Simulation summary

optB88-vdW//rev-vdW-DF2 run on CH3 adsorbed on Ir(111) (remark: the same calculation in rev-vdW-DF2 missed its lab check on binding energies) finished: adsorption free energy in the harmonic approximation at 200 °C and 10 Pa = -1.00 eV, adsorption free energy in the harmonic approximation at 300 °C and 10 Pa = -0.78 eV, adsorption free energy in the harmonic approximation at 400 °C and 10 Pa = -0.55 eV
r2SCAN+rVV10//rev-vdW-DF2 run on Al/Ni-terminated NiAl(110) surface with adsorbed CpAl(CH3CH(CH2)CH3)2 (remark: the same calculation in rev-vdW-DF2 missed its lab check on binding energies; some starts fell apart, so it may be short-lived) finished: adsorption free energy in the harmonic approximation at 200 °C and 10 Pa = 0.15 eV, adsorption free energy in the harmonic approximation at 300 °C and 10 Pa = 0.46 eV, adsorption free energy in the harmonic approximation at 400 °C and 10 Pa = 0.76 eV